{"formula": "In5RbI6", "sg": "C2/m", "xc": "r2SCAN+rVV10", "volume per atom [Å³/atom]": 42.1}
{"formula": "Rb3InNp3S8", "sg": "R-3m", "xc": "r2SCAN+rVV10", "volume per atom [Å³/atom]": 29.1}